Computed values

According to HSE06@PBE, Sr₂NCl (strontium nitride chloride) (space group R-3m, No. 166) has a calculated VBM–CBM gap of 2.9 eV.

According to HSE06@PBE, YLuSi2O7 (space group C2) has a calculated VBM–CBM gap of 6.6 eV.

At the HSE06@PBE level, Ga₇AlSb₈ (space group P-4m2, No. 115) shows a calculated VBM–CBM gap of 0.8 eV.

According to DFT (PBEsol), a sheet of RhO2 (-2% biaxial strain in its plane) has a calculated VBM–CBM gap of 0.0 eV.

According to revTPSS, TaSbO₅ (space group Pm, No. 6) has a calculated VBM–CBM gap of 1.7 eV.

At the r2SCAN+D3(BJ) level, Hf₃Ta₂Se₈Te₂ (space group P3m1, No. 156) shows a calculated VBM–CBM gap of 0.0 eV.

At the PBE+D3 level, MgCdZnO₃ (space group Cm, No. 8) (+1.5% shear, axes [010] and [001]) shows a calculated VBM–CBM gap of 0.9 eV.

In experiments on AgCl (Fm-3m), the band gap is 3.25 eV (rock salt, indirect). According to hybrid DFT (HSE06), rocksalt silver monochloride has a calculated VBM–CBM gap of 2.4 eV.